Computed values

At the HISS level, nitrogen on the oxygen site near the interface of a-HfO2 on a-In3GaZn2O8 (a-In3GaZn2O8 side, 6.4 Å from interface 1, local coordination 1 Ga + 2 In + 1 Zn) (remark: one site in one model; the glass itself may hold the carrier; includes a wider rearrangement of the stack; the same calculation in HSE06 missed its lab check) shows an ε(+2/-1) − E_VBM, a-In3GaZn2O8 of 2.45 eV.
According to TASK, O_i near the a-Al2O3/a-In3GaZn2O8 interface (in a-Al2O3 2.9 Å from interface 2, nearest neighbours 2 Al + 1 In when q = +2, 2 Al + 1 Zn when q = -2) (remark: one site in one model; a metastable level in HSE06; the glass itself may hold the carrier; includes a wider rearrangement of the stack; not converged with the cell's size; its depth differs with its charge; the same calculation in HSE06 missed its lab check) has an ε(-1/-2) − E_VBM, a-In3GaZn2O8 of 0.08 eV.